Compound	System	Method	Remark	¹⁷O quadrupolar coupling constant C_Q [MHz]
a-InGaZnO₄ obtained at a quenching rate of 270 K ps⁻¹	O atom (bonded to 3 In and 1 Zn; 2.83 Å from the defect) at an O vacancy (charge +2; the missing O was bonded to 2 In and 2 Zn; nearest metals In at 2.4 Å, Zn at 2.4 Å, In at 2.4 Å, Zn at 2.5 Å and Zn at 3.2 Å)	HSE06 on r²SCAN geometries	such values missed their lab check; a learned potential made the glass	-2.81